{"formula": "clean, OH-free siloxane surface of α-quartz SiO2(0001)", "case": "reaction H2O → OH* + H* (dissociative adsorption), 1.44 nm² surface cell", "xc": "r²SCAN+rVV10", "remark": "this method missed its lab check on barriers; may be largely strain; the products lie above the transition state; the saddle covers only part of the step", "activation energy from the adsorbed state [eV]": 1.58, "relative energy of the TS (separated reactants = 0) [eV]": 1.38}
{"formula": "H-passivated Si(100)-(2×1), each dimer atom bonded to one H", "case": "reaction Si-H* + SiH(NMe2)3 → Si-SiH(NMe2)2* + HNMe2 (ligand exchange on a hydrogen-ended surface), surface cell area 1.18 nm²", "xc": "rev-vdW-DF2//r²SCAN+rVV10", "remark": "not checked against measurements", "activation energy from the adsorbed state [eV]": 1.08, "saddle-point energy relative to the separated reactants [eV]": 0.55, "E_b,rev referenced to the adsorbed products [eV]": 0.78, "overall reaction barrier, maximum energy rise from any state to a subsequent state, including product desorption [eV]": 1.08}